Simulation summary

At the mBEEF level, orthorhombic Sr3Pd3Ga2Sn (space group Amm2) (remark: doubtful: it includes the strain energy of another functional's geometry) shows an alloy formation enthalpy from the P-62m parent compounds SrPdGa and SrPdSn of -4.012 meV per atom.